Calculations on Fe2RhPt (P4/mmm) with DFT-r2SCAN yield a CIELAB lightness L* of 86, a color coordinate a* of -1, a CIELAB b* of 0.00 and a metric chroma C*_ab of 1.
Calculations on Zr2Ru3Ga2 (C2/m) with DFT-r2SCAN yield a CIELAB lightness L* of 76, a color coordinate a* of 1, a CIELAB b* of -1 and a metric chroma C*_ab of 2.
Calculations on Ni₂CuGa (#59) with DFT-r2SCAN yield a CIELAB lightness L* of 79, a color coordinate a* of 2, a CIELAB b* of 6 and a metric chroma C*_ab of 7.
Calculations on Sc₄AuGaO (#63) with DFT-r2SCAN yield a CIELAB lightness L* of 77, a color coordinate a* of 0.00, a CIELAB b* of 6 and a metric chroma C*_ab of 6.
Calculations on NiCu₄Zn (#12) with DFT-r2SCAN yield a CIELAB lightness L* of 85, a color coordinate a* of -1, a CIELAB b* of 3 and a metric chroma C*_ab of 3.
With DFT-r2SCAN, we obtain for Mg₆Zn₂In (#71) a CIELAB lightness L* of 93, a color coordinate a* of 0.00, a CIELAB b* of 0.00 and a metric chroma C*_ab of 0.00.
Calculations on Au₂GaSn (#59) with DFT-r2SCAN yield a CIELAB lightness L* of 91, a color coordinate a* of -1, a CIELAB b* of 3 and a metric chroma C*_ab of 3.
With DFT-r2SCAN, we obtain for Ta₃Si (#62) a CIELAB lightness L* of 78, a color coordinate a* of -1, a CIELAB b* of 2 and a metric chroma C*_ab of 2.
Calculations on Pu2Ti2O5Se2 (I4/mmm) with DFT-r2SCAN yield a CIELAB lightness L* of 53, a color coordinate a* of 2, a CIELAB b* of -4 and a metric chroma C*_ab of 5.
With DFT-r2SCAN, we obtain for Ti3Mn2Rh (P4/mmm) a CIELAB lightness L* of 78, a color coordinate a* of 2, a CIELAB b* of 1 and a metric chroma C*_ab of 2.
Calculations on Pd₃Cu₂Au₂ (#12) with DFT-r2SCAN yield a CIELAB lightness L* of 82, a color coordinate a* of 1, a CIELAB b* of 5 and a metric chroma C*_ab of 5.
With DFT-r2SCAN, we obtain for La₂AlSi₂ (#127) a CIELAB lightness L* of 80, a color coordinate a* of -2, a CIELAB b* of 3 and a metric chroma C*_ab of 3.
With DFT-r2SCAN, we obtain for BaZnGa₂ (#166) a CIELAB lightness L* of 76, a color coordinate a* of -1, a CIELAB b* of 1 and a metric chroma C*_ab of 1.
Calculations on NbMn₄Pt (#216) with DFT-r2SCAN yield a CIELAB lightness L* of 82, a color coordinate a* of 1, a CIELAB b* of 4 and a metric chroma C*_ab of 4.
Calculations on NbAg₄Zn₅ (#123) with DFT-r2SCAN yield a CIELAB lightness L* of 83, a color coordinate a* of -5, a CIELAB b* of 2 and a metric chroma C*_ab of 5.
Calculations on CaRh₃GaSi (#187) with DFT-r2SCAN yield a CIELAB lightness L* of 84, a color coordinate a* of -6, a CIELAB b* of 11 and a metric chroma C*_ab of 12.
Calculations on Zr2Zn2InGa (P-6m2) with DFT-r2SCAN yield a CIELAB lightness L* of 74, a color coordinate a* of 3, a CIELAB b* of 3 and a metric chroma C*_ab of 4.
Calculations on La₂RhIn (#63) with DFT-r2SCAN yield a CIELAB lightness L* of 74, a color coordinate a* of 0.00, a CIELAB b* of 1 and a metric chroma C*_ab of 2.
With r2SCAN+rVV10, we obtain for Ba₄AsOTe (#63) a CIELAB lightness L* of 56, a color coordinate a* of -5, a CIELAB b* of -5 and a metric chroma C*_ab of 7.
Calculations on Sr₂CuAu₆Al (#12) with DFT-r2SCAN yield a CIELAB lightness L* of 81, a color coordinate a* of 0.00, a CIELAB b* of 3 and a metric chroma C*_ab of 3.
Calculations on ScPdZnGa (#216) with DFT-r2SCAN yield a CIELAB lightness L* of 80, a color coordinate a* of 1, a CIELAB b* of 19 and a metric chroma C*_ab of 19.
Calculations on NdNiC₂ (#38) with DFT-r2SCAN yield a CIELAB lightness L* of 67, a color coordinate a* of 2, a CIELAB b* of 1 and a metric chroma C*_ab of 3.
With DFT-r2SCAN, we obtain for Ta4Ir5Al (Pmmm) a CIELAB lightness L* of 76, a color coordinate a* of -1, a CIELAB b* of -3 and a metric chroma C*_ab of 3.
Calculations on Ir₂InGa (#123) with DFT-r2SCAN yield a CIELAB lightness L* of 72, a color coordinate a* of 1, a CIELAB b* of 3 and a metric chroma C*_ab of 3.